Simulation summary

According to vdW-DF3-opt1, orthorhombic BaMg$_{6}$Ag$_{2}$Au$_{2}$ (Amm2, No. 38) (remark: doubtful: it includes the strain energy of another functional's geometry) has an energy of mixing from BaMg6Ag4 and BaMg6Au4 in the P-6m2 structure of -10.89 meV/atom.